Calculated properties

formula, space group, case, method, computed band-gap energy [eV]
WCr₄, I4/m, -, r²SCAN, 0.00
SrNbO3, Pnma, "(001) surface, 5.7 Å film", PBEsol+DMFT, 0.00
BaAu₂ZnIn (100), I4̄m2, thickness t = 6.7 Å, r²SCAN, 0.00
Cs2NiPdC4N4Br2, I4/mmm, -, optPBE-vdW, 0.71